Calculated properties

compound  space group  theory  result
monoclinic Pt$_{2}$Ba$_{6}$P  C2/m  r2SCAN+rVV10  formation enthalpy -0.77 eV per atom
triclinic V$_{9}$Sb$_{7}$O$_{32}$  P$\bar{1}$  r2SCAN+U  cell volume per atom 10.9 Å³ per atom
rhombohedral TaLiF$_{6}$  R$\bar{3}$  r²SCAN  electron band mass 29.00 m₀
trigonal Rh$_{3}$Mg$_{2}$Ge  P$\bar{3}$m1  r²SCAN  avg. Im ε$_{inter}$ for λ from 800 to 2500 nm 26